At the r2SCAN on r2SCAN+rVV10 geometries level, a B atom (in BCl2; bonded to 2 Cl, and to 3 Ru of the surface) of reacted BCl3 (split into BCl2 (on Ru) and Cl (on Ru)) on Ru(0001) (clean surface) (at a coverage of 0.99/nm²) (remark: other products may be lower) shows an initial-state Bader charge of B (no core hole) of 0.90 e, a Bader charge on core-ionised B, counting the hole's positive charge of -0.13 e and a Bader electrons gained by the adsorbate upon core-hole creation (overestimates the charge transfer) of 1.29.
According to r2SCAN, the V_N defect in hexagonal BN (at the measured lattice, charge -1, atom: B with 3 N at 1.43 to 1.45 Å, 2.9 Å from the defect) (remark: the vacancy's electrons may be shared out unevenly) has a ground-state partial charge on boron from Bader analysis of 2.21 e and a Δq_Bader(B) relative to the pristine bulk of -0.01 e.
At the r2SCAN level, B on Si's site next to F on C's site in 4H-SiC (P63mc) (4H polytype, charge +2, on the Si site with 4 C at 1.88 to 1.89 Å and the C site with 4 Si at 1.88 to 1.90 Å, atom: B with 3 C at 1.63 to 1.64 Å, part of the defect) shows a ground-state partial charge on boron from Bader analysis of 1.82 e.
According to r2SCAN, the B_Ge–Sn_Ge complex in diamond-cubic Ge (at the measured lattice, charge -1, atom: B with 3 Ge at 2.12 Å and 1 Sn at 2.30 Å, part of the defect) has a ground-state partial charge on boron from Bader analysis of -0.39 e.